Calculated properties

clean monoclinic HfO2(-111) surface, surface Hf atom (bonded to 6 O, and to F of the adsorbate; 0.9 Å below the adsorbate-free surface's top heavy atom; one of 2 alike) beside reacted hexafluorobutadiene (split into C4F5 (on Hf and O) and F (on Hf)), surface coverage 0.76 nm⁻² by HSE06 ΔSCF on r²SCAN+rVV10 geometries (remark: its lab check passed, but had no case like this; its calibration, in a metal, may not carry over; other products may be lower; less sure for a transition metal in a compound) => Hf 4f7/2 binding energy (referenced to the vacuum level of the adsorbate-free surface, calibrated to one measured line) 21.71 eV
OH-terminated α-cristobalite SiO2(101) bearing 4.9 single Si–OH groups per square nanometer, Hf atom (in C12H15HfO; bonded to O and 10 C, and to O of the surface) of the adsorbed product of the step O-Hf(MeCp)2(OMe)* + H2O + H2O → O-Hf(MeCp)2(OH)* + MeOH + H2O (earlier: Hf(MeCp)2Me(OMe) binds at O-H and loses Me as CH4), surface coverage 0.61 nm⁻² by r²SCAN ΔSCF on r²SCAN+rVV10 geometries (remark: its lab check passed, but had no case like this; its calibration, in a metal, may not carry over; the product may have lower forms; less sure for a transition metal in a compound) => Hf 4f7/2 binding energy (referenced to the vacuum level of the adsorbate-free surface, calibrated to one measured line) 21.95 eV